Calculated properties

rev-vdW-DF2 run on Mo(PF₃)₂ adsorbed on the Mo(110) surface (remark: some starts fell apart, so it may be short-lived) finished: shortest bond from adsorbate Mo to surface Mo = 2.43 Å, d(P_ads–Mo_surf), shortest = 2.29 Å, Mo–P bond length in the adsorbate = 2.94 Å, longest F-P bond length in the adsorbate = 1.71 Å, Mo–F bond length in the adsorbate = 2.32 Å